{"formula": "InGaZnO4 in the amorphous phase", "case": "O atom (bonded to 2 In and 1 Zn; to 2 In, 1 Ga and 1 Zn without the defect; 3.66 Å from the defect) at interstitial H (charge -1; as a hydroxyl; nearest metals Ga at 2.4 Å, In at 2.6 Å, Ga at 2.7 Å, Zn at 2.8 Å and In at 3.3 Å)", "xc": "r2SCAN meta-GGA", "remark": "such values missed their lab check; a learned potential made the glass; it may ionize in a larger cell; metals trap two of the electrons, and in HSE06 such forms are almost never as stable as charge +1", "¹⁷O quadrupole coupling C_Q (eQV_zz/h) [MHz]": 4.36, "quadrupolar asymmetry parameter η_Q": 0.55}